First-principles data

Task: estimate the DFT (r2SCAN) result for osmium diffusion by exchange with a vacancy in TiAlN2 (I41/amd, tetragonal) (ordered compound, not a random alloy, X_N–V_N pair (X = migrating atom)) (remark: this method missed its lab check; diffusion in real samples may be far faster).
Answer: activation energy of diffusion with equilibrium vacancies (against N2) 6.46 eV

Task: estimate the DFT (r2SCAN) result for copper diffusion by exchange with a vacancy in ZrSi2 (Cmcm, orthorhombic) (on Si's site, paired with a Si vacancy, axes c < a < b, rich limits from the pure elements or spontaneous vacancy formation, competing phases ignored) (remark: this method missed its lab check; diffusion in real samples may be far faster).
Answer: activation energy of diffusion with equilibrium vacancies (Zr-rich) 1.47 eV and activation energy of diffusion with equilibrium vacancies (Si-rich) 2.27 eV

Q: What does RPBE on r2SCAN geometries give for gallium diffusion by exchange with a vacancy in ZrN (Fm-3m, cubic) (N-substitutional, in a pair with V_N, rich limits at Δμi = 0 or zero vacancy formation energy, whichever is reached first, without other compounds) (remark: the same calculation in r2SCAN missed its lab check; diffusion in real samples may be far faster)?
A: The activation energy of diffusion with equilibrium vacancies (Zr-rich) is 2.81 eV and the activation energy of diffusion with equilibrium vacancies (N-rich) is 4.78 eV.

Task: estimate the DFT (r2SCAN) result for Ga migration by the vacancy mechanism in AuAl2 (Fm-3m) (on Al's site, paired with a vacancy of Al, rich limits set by the pure elements or spontaneous vacancies, ignoring other compounds) (remark: this method missed its lab check; diffusion in real samples may be far faster).
Answer: activation energy of diffusion with equilibrium vacancies (Au-rich) 2.21 eV and activation energy of diffusion with equilibrium vacancies (Al-rich) 2.93 eV

Task: estimate the optB86b-vdW on r2SCAN geometries result for tantalum diffusion by exchange with a vacancy in HfC (Fm-3m, cubic) (Hf-substitutional, in a pair with V_Hf, rich limits at Δμi = 0 or zero vacancy formation energy, whichever is reached first, without other compounds) (remark: the same calculation in r2SCAN missed its lab check; diffusion in real samples may be far faster).
Answer: activation energy of diffusion with equilibrium vacancies (Hf-rich) 14.50 eV and activation energy of diffusion with equilibrium vacancies (C-rich) 13.08 eV

Q: What does RPBE on r2SCAN geometries give for In migration by the vacancy mechanism in Re (P63/mmc) (on Re's site, paired with a vacancy of Re) (remark: the same calculation in r2SCAN missed its lab check on differences between solutes)?
A: The activation energy of diffusion with equilibrium vacancies is 4.46 eV and the activation energy of diffusion at a fixed vacancy concentration is 1.33 eV.

Q: What does DFT (r2SCAN) give for Cd migration by the vacancy mechanism in Pd2Si (P-62m) (on Pd's site, paired with a vacancy of Pd, rich limits set by the pure elements or spontaneous vacancies, ignoring other compounds) (remark: this method missed its lab check; diffusion in real samples may be far faster)?
A: The activation energy of diffusion with equilibrium vacancies (Pd-rich) is 2.72 eV and the activation energy of diffusion with equilibrium vacancies (Si-rich) is 1.68 eV.

Q: What does DFT (r2SCAN) give for La migration by the vacancy mechanism in RhAl (Pm-3m) (on Rh's site, paired with a vacancy of Rh, rich limits set by the pure elements or spontaneous vacancies, ignoring other compounds) (remark: this method missed its lab check; may not be converged with the cell's size; an upper bound; diffusion in real samples may be far faster)?
A: The activation energy of diffusion with equilibrium vacancies (Rh-rich) is 4.49 eV and the activation energy of diffusion with equilibrium vacancies (Al-rich) is 2.70 eV.

Q: What does RPBE on r2SCAN geometries give for scandium diffusion by exchange with a vacancy in Mo (Im-3m, cubic) (substituting for Mo, as a complex with a vacant Mo site) (remark: the same calculation in r2SCAN missed its lab check on differences between solutes)?
A: The activation energy of diffusion with equilibrium vacancies is 3.95 eV and the activation energy of diffusion at a fixed vacancy concentration is 1.16 eV.

Task: estimate the optB86b-vdW on r2SCAN geometries result for manganese diffusion by exchange with a vacancy in MoC (P-6m2, hexagonal) (Mo-substitutional, in a pair with V_Mo, rich limits at Δμi = 0 or zero vacancy formation energy, whichever is reached first, without other compounds) (remark: the same calculation in r2SCAN missed its lab check; diffusion in real samples may be far faster).
Answer: activation energy of diffusion with equilibrium vacancies (Mo-rich) 9.16 eV and activation energy of diffusion with equilibrium vacancies (C-rich) 8.71 eV

Q: What does PBEsol on r2SCAN geometries give for rhodium diffusion by exchange with a vacancy in Ta (Im-3m, cubic) (substituting for Ta, as a complex with a vacant Ta site) (remark: the same calculation in r2SCAN missed its lab check on differences between solutes)?
A: The activation energy of diffusion with equilibrium vacancies is 4.71 eV and the activation energy of diffusion at a fixed vacancy concentration is 1.43 eV.

Q: What does RPBE on r2SCAN geometries give for Cu migration by the vacancy mechanism in NiSi2 (Fm-3m) (on Si's site, paired with a vacancy of Si, rich limits set by the pure elements or spontaneous vacancies, ignoring other compounds) (remark: the same calculation in r2SCAN missed its lab check; diffusion in real samples may be far faster)?
A: The activation energy of diffusion with equilibrium vacancies (Ni-rich) is 1.63 eV and the activation energy of diffusion with equilibrium vacancies (Si-rich) is 2.10 eV.

Task: estimate the optB86b-vdW on r2SCAN geometries result for cobalt diffusion by exchange with a vacancy in Ni2Al3 (P-3m1, trigonal) (Al-substitutional, in a pair with V_Al, rich limits at Δμi = 0 or zero vacancy formation energy, whichever is reached first, without other compounds) (remark: the same calculation in r2SCAN missed its lab check; an upper bound; diffusion in real samples may be far faster).
Answer: activation energy of diffusion with equilibrium vacancies (Ni-rich) 2.59 eV and activation energy of diffusion with equilibrium vacancies (Al-rich) 3.62 eV

Q: What does PBEsol on r2SCAN geometries give for hafnium diffusion by exchange with a vacancy in TiC (Fm-3m, cubic) (Ti-substitutional, in a pair with V_Ti, rich limits at Δμi = 0 or zero vacancy formation energy, whichever is reached first, without other compounds) (remark: the same calculation in r2SCAN missed its lab check; a lower path may be missing; diffusion in real samples may be far faster)?
A: The activation energy of diffusion with equilibrium vacancies (Ti-rich) is 10.83 eV and the activation energy of diffusion with equilibrium vacancies (C-rich) is 10.16 eV.

Q: What does DFT (r2SCAN) give for Cd migration by the vacancy mechanism in W (Pm-3n) (on W's site, paired with a vacancy of W) (remark: this method missed its lab check on differences between solutes)?
A: The activation energy of diffusion with equilibrium vacancies is 6.37 eV and the activation energy of diffusion at a fixed vacancy concentration is 2.61 eV.

Q: What does optB86b-vdW on r2SCAN geometries give for yttrium diffusion by exchange with a vacancy in Ta2N (P-31m, trigonal) (Ta-substitutional, in a pair with V_Ta, rich limits at Δμi = 0 or zero vacancy formation energy, whichever is reached first, without other compounds) (remark: the same calculation in r2SCAN missed its lab check; diffusion in real samples may be far faster)?
A: The activation energy of diffusion with equilibrium vacancies (Ta-rich) is 6.15 eV and the activation energy of diffusion with equilibrium vacancies (N-rich) is 4.60 eV.

Task: estimate the PBEsol on r2SCAN geometries result for osmium diffusion by exchange with a vacancy in Mo3Si (Pm-3n, cubic) (Mo-substitutional, in a pair with V_Mo, rich limits at Δμi = 0 or zero vacancy formation energy, whichever is reached first, without other compounds) (remark: the same calculation in r2SCAN missed its lab check; an upper bound; diffusion in real samples may be far faster).
Answer: activation energy of diffusion with equilibrium vacancies (Mo-rich) 4.88 eV and activation energy of diffusion with equilibrium vacancies (Si-rich) 4.38 eV

Task: estimate the DFT (r2SCAN) result for hafnium diffusion by exchange with a vacancy in Ta2C (P-3m1, trigonal) (Ta-substitutional, in a pair with V_Ta, rich limits at Δμi = 0 or zero vacancy formation energy, whichever is reached first, without other compounds) (remark: this method missed its lab check; diffusion in real samples may be far faster).
Answer: activation energy of diffusion with equilibrium vacancies (Ta-rich) 8.76 eV and activation energy of diffusion with equilibrium vacancies (C-rich) 7.66 eV

Task: estimate the RPBE on r2SCAN geometries result for Be migration by the vacancy mechanism in NbN (P-6m2) (on N's site, paired with a vacancy of N, rich limits set by the pure elements or spontaneous vacancies, ignoring other compounds) (remark: the same calculation in r2SCAN missed its lab check; diffusion in real samples may be far faster).
Answer: activation energy of diffusion with equilibrium vacancies (Nb-rich) 4.31 eV and activation energy of diffusion with equilibrium vacancies (N-rich) 6.22 eV

Q: What does RPBE on r2SCAN geometries give for hafnium diffusion by exchange with a vacancy in RuSi (Pm-3m, cubic) (Si-substitutional, in a pair with V_Si, rich limits at Δμi = 0 or zero vacancy formation energy, whichever is reached first, without other compounds) (remark: the same calculation in r2SCAN missed its lab check; diffusion in real samples may be far faster)?
A: The activation energy of diffusion with equilibrium vacancies (Ru-rich) is 3.38 eV and the activation energy of diffusion with equilibrium vacancies (Si-rich) is 3.85 eV.

Task: estimate the DFT (r2SCAN) result for iridium diffusion by exchange with a vacancy in Ta2AlC (P63/mmc, hexagonal) (substituting for Al, as a complex with a vacant Al site) (remark: this method missed its lab check; diffusion in real samples may be far faster).
Answer: activation energy of diffusion with equilibrium vacancies (against bulk Al) 3.93 eV

Q: What does DFT (r2SCAN) give for bismuth diffusion by exchange with a vacancy in Ru2Al3 (I4/mmm, tetragonal) (Al-substitutional, in a pair with V_Al, rich limits at Δμi = 0 or zero vacancy formation energy, whichever is reached first, without other compounds) (remark: this method missed its lab check; an upper bound; diffusion in real samples may be far faster)?
A: The activation energy of diffusion with equilibrium vacancies (Ru-rich) is 3.06 eV and the activation energy of diffusion with equilibrium vacancies (Al-rich) is 4.33 eV.

Q: What does PBEsol on r2SCAN geometries give for indium diffusion by exchange with a vacancy in TaN (P-62m, hexagonal) (Ta-substitutional, in a pair with V_Ta, rich limits at Δμi = 0 or zero vacancy formation energy, whichever is reached first, without other compounds) (remark: the same calculation in r2SCAN missed its lab check; may not be converged with the cell's size; diffusion in real samples may be far faster)?
A: The activation energy of diffusion with equilibrium vacancies (Ta-rich) is 7.83 eV and the activation energy of diffusion with equilibrium vacancies (N-rich) is 5.14 eV.

Q: What does RPBE on r2SCAN geometries give for sodium diffusion by exchange with a vacancy in ScAl (Pm-3m, cubic) (Sc-substitutional, in a pair with V_Sc, rich limits at Δμi = 0 or zero vacancy formation energy, whichever is reached first, without other compounds) (remark: the same calculation in r2SCAN missed its lab check; the whole cell distorts, so it may depend on the cell's size; an upper bound; diffusion in real samples may be far faster)?
A: The activation energy of diffusion with equilibrium vacancies (Sc-rich) is 2.51 eV and the activation energy of diffusion with equilibrium vacancies (Al-rich) is 1.65 eV.